BaSrSb in P4/nmm / GGA-PBEsol / DOS within ~0.2 eV of EF 1.616 states/eV per atom / orientationally averaged unscreened plasma frequency 2.219 eV / intraband plasma frequency ωp (E ∥ ab) 1.840 eV / ρ × λ (directional average) 21.64 10⁻¹⁶ Ω m² / ρ0λ within the basal plane 30.38 10⁻¹⁶ Ω m² / out-of-plane (c-axis) ρλ product 13.73 10⁻¹⁶ Ω m²
Al2SeTe3Zn in P1, #1 / SG4 / volume per atom 28 Å^3/atom